Computed values

At the r²SCAN+rVV10 level, the reaction C8H20NSi* → CH2* + C7H18NSi* at a full inhibitor layer of (tert-butyl)(dimethylamino)dimethylsilane (bound by SiMe2(tBu)(NMe2) → SiC8H20N* + ½ H2; 1.9 per nm²) on clean (0001) facet of Ru (1.57 nm² periodic slab model) (remark: this method missed its lab check on layers' densities and losses; other bonds change too; the products may lie far above their lowest places) shows an energy change of reaction, with the products still adsorbed of 0.22 eV.

According to transition-state theory on optB88-vdW//r²SCAN+rVV10, HfCl4 adsorbed on a full inhibitor layer of butanethiol (bound by BuSH + NH2* → C4H9S* + NH3; 3.8 per nm²), less one molecule per cell, on monoclinic HfO2(001) (aminated, bridging NH2: 3.8 nm⁻², bridging OH: 3.8 nm⁻²) (1.06 nm² periodic slab model) (remark: not checked against measurements; the slab has a lower form; with estimated vibrations) has an Arrhenius E_des for intact molecular desorption at 250 °C of 2.01 eV, a common logarithm of k_des in s⁻¹ for the molecularly adsorbed species leaving intact at 150 °C of -6.1, a common logarithm of k_des in s⁻¹ for the molecularly adsorbed species leaving intact at 250 °C of -1.5 and a common logarithm of k_des in s⁻¹ for the molecularly adsorbed species leaving intact at 350 °C of 1.6.

At the transition-state theory on r²SCAN+rVV10 level, the reaction [C4H10O3P]* + Ru(PhEt)(Et-chd) → [C4H10O3P]Ru(PhEt)* + Et-chd (Ru(PhEt)(Et-chd) = (1-ethyl-1,4-cyclohexadiene)(ethylbenzene)ruthenium) at a full inhibitor layer of butylphosphonic acid (bound by BuPO3H2 + OH* → PC4H10O3* + H2O; 0.7 per nm²) on methylated amorphous SiO2 (a model of SiOCH), with 2.8 Si-CH3 and 1.4 OH per nm² (1.45 nm² cell, gas at 10 Pa) (remark: not checked against measurements; from a constrained structure, not a true saddle; one patch of a glass that a learned potential made; the constraint may raise the top; the products lie above the transition state; the slab may have a lower form; with estimated vibrations) shows a log10 of the site-normalized net reaction rate in s⁻¹ at 150 °C, with competing channels neglected of -27.9, a log10 of the site-normalized net reaction rate in s⁻¹ at 250 °C, with competing channels neglected of -23.0 and a log10 of the site-normalized net reaction rate in s⁻¹ at 350 °C, with competing channels neglected of -19.7.

At the r²SCAN+rVV10 level, the reaction C7H5O2* → C7H5O* + O* at a full inhibitor layer of benzoic acid (bound by PhCOOH → C7H5O2* + ½ H2; 5.4 per nm²) on clean (111) facet of Cu (1.48 nm² periodic slab model) (remark: other bonds change too) shows a d_TS(C–O) of the bond cleaved in the reaction of 1.97 Å, a lower limit of the transition-state imaginary frequency of 328 1/cm and a ΔE_ZPE‡ of -0.09 eV.

At the transition-state theory on r²SCAN+rVV10 level, Mo(CO)6 adsorbed on a full inhibitor layer of butylphosphonic acid (bound by BuPO3H2 → PC4H10O3* + ½ H2; 5.6 per nm²), less one molecule per cell, on clean TiN(100) (1.78 nm² periodic slab model) (remark: not checked against measurements; its electronic state is in doubt; with estimated vibrations) shows an Arrhenius E_des for intact molecular desorption at 250 °C of 0.47 eV, a log10 of the pre-exponential for desorption of the adsorbed molecule without reaction, in s⁻¹, at 250 °C of 16.4, a common logarithm of k_des in s⁻¹ for the molecularly adsorbed species leaving intact at 150 °C of 10.8, a common logarithm of k_des in s⁻¹ for the molecularly adsorbed species leaving intact at 250 °C of 11.9 and a common logarithm of k_des in s⁻¹ for the molecularly adsorbed species leaving intact at 350 °C of 12.6.

At the r²SCAN+rVV10 level, the reaction HfCl4 → HfCl3* + Cl* at a full inhibitor layer of FC6H4NH2 (bound by FC6H4NH2 → C6H5NF* + ½ H2; 2.7 per nm²), less one molecule per cell, on clean (110) facet of W (1.48 nm² periodic slab model) (remark: not checked against measurements; from a constrained structure, not a true saddle) shows an E_TS relative to the separated reactants of -3.26 eV and a ΔE‡ shift of the TS level by the inhibitor (inhibited − uninhibited, best site on each) of -0.24 eV.